Simulation summary

Q: What does HSE06 hybrid DFT give for F at the O position adjacent to F at the O position (FO–FO) in alpha-quartz SiO2 (charge +1, spin 1/2, about C1 symmetry, nucleus: O with 2 Si at 1.60 to 1.63 Å, 1.6 Å from the atom with the most spin) (remark: this charge is never the stable one)?
A: The net p spin on the atom (in its PAW sphere) is 0.021 electrons.

Task: estimate the HSE06 hybrid DFT result for C on Si's site in beta-Si3N4 (P63/m) (charge +1, spin 1/2, about Cs symmetry, nucleus: N with 3 Si at 1.73 to 1.75 Å, 2.77 Å from the atom with the most spin, mean of 2 alike).
Answer: net p spin on the atom (in its PAW sphere) 0.049 electrons

Task: estimate the HSE06 hybrid DFT result for a vacancy of Zr in monoclinic ZrO2 (P21/c) (charge -1, spin 1/2, about C1 symmetry, nucleus: O with 1 O at 1.31 Å and 2 Zr at 2.20 to 2.39 Å, 1.31 Å from the atom with the most spin) (remark: the state is in doubt).
Answer: net p spin on the atom (in its PAW sphere) 0.258 electrons

Task: estimate the HSE06 hybrid DFT result for C at the O position adjacent to a vacant O site (CO–VO) in alpha-Al2O3 (R-3c) (charge +1, spin 1/2, about C1 symmetry, nucleus: O with 4 Al at 1.86 to 1.98 Å, 2.79 Å from the atom with the most spin).
Answer: net p spin on the atom (in its PAW sphere) 0.023 electrons

Q: What does HSE06 hybrid DFT give for C at the O position adjacent to a H interstitial defect (C_O–H_i) in monoclinic HfO2 (P21/c) (charge 0, spin 1/2, on the O site with 3 Hf at a mean 2.08 Å, about C1 symmetry, nucleus: O with 4 Hf at 2.15 to 2.26 Å, 2.86 Å from the atom with the most spin) (remark: this charge is never the stable one)?
A: The net p spin on the atom (in its PAW sphere) is 0.021 electrons.

Task: estimate the HSE06 hybrid DFT result for F at the O position adjacent to N at the O position (FO–NO) in monoclinic InGaZnO4 (P2/m) (Ga and Zn ordered in rows, charge +1, spin 1/2, on the O site with 2 Ga and 2 Zn at a mean 2.03 Å and the O site with 3 In and 1 Zn at a mean 2.12 Å, about Cs symmetry, nucleus: O with 2 Ga at 1.88 to 2.21 Å and 2 Zn at 1.96 to 1.98 Å, 2.79 Å from the atom with the most spin, mean of 2 alike).
Answer: net p spin on the atom (in its PAW sphere) 0.028 electrons

Task: estimate the HSE06 hybrid DFT result for Mg at the Ga position adjacent to a vacant N site (MgGa–VN) in GaN (charge +1, spin 1/2, about Cs symmetry, nucleus: N with 4 Ga at 1.90 to 1.97 Å, 1.9 Å from the atom with the most spin, mean of 2 alike) (remark: this charge is never the stable one).
Answer: net p spin on the atom (in its PAW sphere) 0.020 electrons

Task: estimate the HSE06 hybrid DFT result for a vacant O site adjacent to a H interstitial defect (Va_O–H_i) in monoclinic HfZrO4 (Pc) (polar orthorhombic phase, Hf and Zr in alternate (001) planes, charge -2, spin 1/2, on the O site with 1 Hf and 2 Zr at a mean 2.11 Å, about C1 symmetry, nucleus: O with 2 Hf at 2.02 to 2.08 Å and 1 Zr at 2.15 Å, 3.24 Å from the atom with the most spin).
Answer: net p spin on the atom (in its PAW sphere) 0.019 electrons

Task: estimate the HSE06 hybrid DFT result for a vacancy of O next to a vacancy of Ti in anatase TiO2 (I41/amd) (charge -1, spin 1/2, about Cs symmetry, nucleus: Ti with 6 O at 1.80 to 2.18 Å, 1.98 Å from the atom with the most spin, mean of 2 alike) (remark: this charge is never the stable one).
Answer: net p spin on the atom (in its PAW sphere) -0.003 electrons and net d spin on the atom (in its PAW sphere) -0.026 electrons

Task: estimate the HSE06 hybrid DFT result for antisite N on the O sublattice adjacent to a H interstitial defect (N_O–H_i) in sinoite (Si2N2O) (charge -1, spin 1/2, about Cs symmetry, nucleus: O with 2 Si at 1.62 Å, 3.44 Å from the atom with the most spin) (remark: this charge is never the stable one).
Answer: net p spin on the atom (in its PAW sphere) 0.016 electrons

Q: What does HSE06 hybrid DFT give for a vacant Sr site (VSr) in tetragonal SrTiO3 (charge -1, spin 1/2, about C1 symmetry, nucleus: O with 2 Ti at 1.89 to 2.06 Å and 2 Sr at 2.64 to 2.74 Å, 2.71 Å from the atom with the most spin, mean of 2 alike) (remark: this charge is never the stable one; some of the distortion may be the host's own)?
A: The net p spin on the atom (in its PAW sphere) is 0.037 electrons.

Task: estimate the HSE06 hybrid DFT result for C at the Al position (CAl) in AlN (charge -2, spin 1/2, about Cs symmetry, nucleus: N with 1 C at 1.53 Å and 3 Al at 1.88 to 1.95 Å, 1.53 Å from the atom with the most spin, mean of 2 alike) (remark: this charge is never the stable one).
Answer: net p spin on the atom (in its PAW sphere) 0.025 electrons